First-principles data

When In on Ge's site next to interstitial Li in diamond-cubic Ge in Fd-3m (at the measured lattice, charge 0, C3v symmetry, local vibrational mode: the 2nd highest of 2, 2-fold degenerate) is calculated with DFT-r2SCAN, the change in harmonic vibrational wavenumber on substituting ⁶Li for ⁷Li in the defect is 21.5 cm-1.

We ran HSE06 on r²SCAN geometries on an O atom (bonded to 2 In and 1 Zn; to 2 In and 2 Zn without the defect; 1.55 Å from the defect) at an O vacancy holding two H (charge +2; as one H on metal and a hydroxyl; the missing O was bonded to 2 In and 1 Zn; nearest metals Zn at 1.9 Å, In at 2.3 Å, In at 2.5 Å, Zn at 2.7 Å and In at 3.4 Å) in amorphous In-Zn oxide (In:Zn = 5:1) (remark: such values missed their lab check; a learned potential made the glass) and found that its electric quadrupole coupling constant C_Q of the O-17 nucleus is -4.16 MHz.